Calculated properties

[HSE06] diamond cubic Si, point defect Ti_{i}, charge 0, spin 1, about C3v symmetry, nucleus: Si with 4 Si at 2.36 Å, 5.96 Å from the atom with the most spin, mean of 3 alike (remark: the ground state is unsure; the isotropic part lacks core polarization): ²⁹Si HFC Axx (principal value of smallest magnitude) = 5.52 MHz, intermediate-magnitude principal value of the ²⁹Si hyperfine tensor = 5.73 MHz, largest-magnitude principal component of A(²⁹Si) = 5.82 MHz